With DFT-HSE06, we obtain for technetium replacing zinc in ZnO (zinc oxide) (charge +2, spin 1/2, about Cs symmetry, nucleus: Zn with 4 O at 1.92 to 2.10 Å, 3.04 Å from the atom with the most spin, mean of 2 alike) (remark: the ground state is unsure) a quadrupole coupling eQVzz/h of ⁶⁷Zn of 31.4 MHz, a field-gradient asymmetry η of 0.13, a net spin on the atom (in its Voronoi cell) of 0.002 electrons and a net s spin on the atom (in its PAW sphere) of 0.001 electrons.